According to PBEsol, the Au–vacancy pair moving on the Rh sublattice in rhodium (path: the lowest for long-range travel) has an activation energy for migration of 2.06 eV. According to r2SCAN + T-matrix and Boltzmann transport, C_O in monoclinic hafnium oxide (three-coordinate oxygen site, charge state -2, defect density 1 × 10^20 cm^-3, without electron-phonon scattering, orientationally averaged) (remark: this method missed its lab check on dopants that give free carriers; the defect's scattering is probably a little low; the host's anharmonic force constants fit less well than usual) has a k_L (T = 300 K, boundary scattering length 20 nm) of 4.82 W/(m·K), a k_L (T = 300 K, boundary scattering length 100 nm) of 7.20 W/(m·K) and a k_L (T = 300 K, boundary scattering length 1000 nm) of 9.88 W/(m·K). According to r2SCAN with a full core hole, an O atom (neighbours Zn at 2.04 Å (which has 5 O), Zn at 2.06 Å (4 O), In at 2.07 Å (5 O), In at 2.10 Å (5 O)) in low-density non-crystalline InGaZnO4 (mass density 5.53 g/cm³) (pristine, quenched model 3, 1 eV broadening, energies calibrated against the measured ZnO peak) (remark: not checked against measurements; a learned potential made the glass) has a maximum cross-section σ_max of the 1st of 4 O K-edge absorption peaks of 0.80 Mb, an O K-edge XAS intensity at the top of peak 2 of 4 (as a cross section) of 0.83 Mb, an O K-edge absorption cross section at the 3rd of 4 peaks of 0.90 Mb and an absolute height of the 4th of 4 oxygen K-edge XAS peaks of 0.34 Mb. At the r2SCAN on r2SCAN+rVV10 geometries level, a C atom (bonded to 2 H, N and C; C-N 1.41 Å, C-C 1.51 Å) of intact adsorbed NEt3 on O(2×2)/Ru(0001) surface with hcp-site O at 1/4 ML coverage (at a coverage of 0.99/nm²) shows a Bader atomic charge q(C) in the electronic ground state of 0.44 e, a net Bader charge of the core-ionized carbon atom, core-hole charge included of -0.71 e and an increase in the adsorbate's Bader electron population with the core hole (an overestimate of the charge transfer) of 0.51.